Calculated properties

In experiments on AgCrSe2 (R3m), the ordered moment is 2.55 μB (for Cr, powder neutron diffraction). DFT-LDA predicts that AgCrSe2 (space group R3m) (spins alternating (10-11) planes) has a largest local spin magnetic moment μ$_{spin}$ of 2.949 μB.

In experiments on LiNbO3 (R3c), the bulk modulus is 112 GPa. DFT (PBEsol) gives ferroelectric LN (space group R3c, No. 161) an incompressibility of 116 GPa.